Calculated properties

Calculations on the transition state of the gas-phase silylation Co(tmeda)Cl2 + SiH2Cl2 → Co(SiHCl2)(tmeda)Cl + HCl (quartet path; tmeda: tetramethylethylenediamine) with ωB97X-D3(BJ) yield a sum of atomic spin populations over the first reactant of 2.93.
Calculations on the transition state for the gas-phase abstraction reaction Ga(C₂H₅)₃ + O → Ga(CH₃CH)(C₂H₅)₂ + OH (reaction in the triplet state) with ωB97X-D3(BJ) yield a sum of atomic spin populations over the first reactant of 1.38.
With ωB97X-D3(BJ), we obtain for the reactant complex of the gas-phase ligand exchange IrF6 + Al(N(CH3)2)3 → Ir(N(CH3)2)F5 + Al(N(CH3)2)2F (multiplicity = 4) (remark: spin-contaminated) a sum of atomic spin populations over the first reactant of 1.01.